Calculated properties

Q: What does r2SCAN with HSE06 band edges give for Si on Ta's site in ferroelectric LiTaO3 in R3c (remark: the host's gap is unsure; the carriers probably lie mostly on the host's atoms; this method missed its lab check)?
A: The (3+/-) CTL above the VBM is 1.45 eV and the (3+/-) CTL below the CBM is 3.99 eV.

Q: What does CCSD(T)//ωB97X-D3(BJ) give for the gas-phase dissociative electron attachment e⁻ + GaMe2(SiH3) → GaMe(SiH3) + CH3⁻ (remark: not checked against measurements)?
A: The thermodynamic energy threshold E_thr at 0 K is 3.11 eV.